First-principles data

1. monoclinic V₂MoN (space group C2/m): GGA-PBEsol bulk modulus 261 GPa
2. VMoSi3Ge (space group Cm): PET-MAD-S 1.6 (machine-learned potential) volume 13.3 Å³/atom
3. coloradoite (mercury(II) telluride), -3% biaxial strain in the (001) plane: r²SCAN density 7.836 g/cm³, mean distance to the nearest neighbour 2.830 Å, shortest distance from Te to its first shell of neighbours 2.830 Å, longest distance from Te to its first shell of neighbours 2.830 Å, strain normal to the (001) plane 4.100 %; vs experimental value: unstrained HgTe (coloradoite, F-43m): density = 8.07 g/cm³ (natural mineral)
4. tetragonal NiPt₂Co (space group P4/mmm): r²SCAN density 15.84 g/cm³, mean distance to the nearest neighbour 2.638 Å, lattice constant a 3.830 Å, lattice constant c 3.630 Å, mean distance from the Co site to its 12 nearest neighbours 2.662 Å
5. monoclinic TaBiBa₂O₆, -2% uniaxial strain along [001]: r²SCAN static permittivity 100.6
6. tetragonal Ni₂AgAu₃ (space group P4/mmm): r²SCAN volume 15.1 Å³/atom
7. trigonal SnZrS₂Te₂ (space group P3m1), -0.75% uniaxial strain along [11-20]: r2SCAN+D3(BJ) volume 27.3 Å³/atom
8. Zn6S5Te (space group Cm): GGA-PBEsol bulk modulus 72 GPa
9. full-Heusler NbFe2Al (space group Fm-3m), +2% biaxial strain in the (110) plane: HSE06 calculated band gap 0.87 eV
10. cubic ZnBe₃Se₄ (space group P4̄3m): GFN1-xTB (tight binding) (remark: without LO-TO splitting) top optical phonon 552 cm-1
11. tetragonal AuTa (space group P4/nmm): GGA-PBEsol density of states within about 0.2 eV of the Fermi level 0.986 states/eV per atom, mean Fermi velocity 2.931 10⁵ m/s
12. hexagonal GaZnBa (space group P6̄m2): vdW-DF3-opt1 density of states within about 0.2 eV of the Fermi level 0.933 states/eV per atom, mean Fermi velocity 3.547 10⁵ m/s
13. orthorhombic AlBNP (space group Pmc2₁), +1.5% biaxial strain in the (100) plane: PET-OMat-S+D3(BJ) (machine-learned potential) volume 11.7 Å³/atom
14. KHBr2 (space group P63/mmc): GGA-PBEsol bulk modulus 10 GPa
15. tetragonal GaInZn₂ (space group P4/mmm): r²SCAN (remark: doubtful) mean Fermi velocity 11.56 10⁵ m/s
16. monoclinic Ag₄AuCu (space group C2/m): HSE06 density of states within about 0.4 eV of the Fermi level 0.225 states/eV per atom
17. trigonal Zn₂Pd₂Sc (space group P3̄m1): r²SCAN volume 17.4 Å³/atom
18. ZrCuSn (space group P-6m2): GGA-PBEsol density of states within about 0.4 eV of the Fermi level 0.429 states/eV per atom, shear modulus (Hill average) 66.64 GPa, Young's modulus (Hill average) 168.9 GPa, elastic constant C11 220.1 GPa, elastic constant C12 92.98 GPa, elastic constant C13 77.47 GPa
19. La2CuOsSi6 (space group Amm2): r²SCAN energy of formation -0.57 eV/atom
20. Nb2CSTe (space group Cm): PBEsol+DMFT largest lasting moment of a d shell in the paramagnet 0.070 μB, largest instantaneous moment of a d shell 1.691 μB, mass enhancement of the quasiparticles 1.058
21. rhombohedral Pb₅SSe₂Te₂ (space group R3̄m): PET-OMat-S (machine-learned potential) elastic constant C44 33.26 GPa, Poisson's ratio (Hill average) 0.296, longitudinal speed of sound in a polycrystal 2.985 km/s, transverse speed of sound in a polycrystal 1.607 km/s, elastic Debye temperature 169.2 K
22. orthorhombic Zr₂PbCaO₆ (space group Imm2): GGA-PBEsol mean electronic relative permittivity 5.645, long-wavelength refractive index (mean over directions) 2.376
23. A15 InNb₃, -1% biaxial strain in the (110) plane: r2SCAN+SOC density of states within about 0.2 eV of the Fermi level 1.361 states/eV per atom, energy relative to the unstrained cell -0.535 meV/atom, mean in-plane stress, positive in tension -0.260 GPa
24. MgSe (space group P42/mnm), +1.6% biaxial strain in the (100) plane, other dimensions held: r²SCAN energy relative to the unstrained cell 4.491 meV/atom, mean in-plane stress, positive in tension 1.600 GPa